According to PET-OMat-S (machine-learned potential), Cd2AsCl (P3m1, trigonal) has a formation energy of -0.46 eV/atom. At the LDA level, Al2InN3 (I4/mmm, tetragonal) shows a formation energy of -0.88 eV/atom. At the SevenNet-0 (machine-learned potential) level, Pb2ScTaO6 (lead scandium tantalum oxide) (Pmm2, orthorhombic) (remark: doubtful: it includes the strain energy of another functional's geometry) shows a formation energy of -2.38 eV/atom. At the LDA level, NaLaSn2O6 (P4/mmm, tetragonal) (remark: doubtful: it includes the strain energy of another functional's geometry) shows a formation energy of -2.42 eV/atom.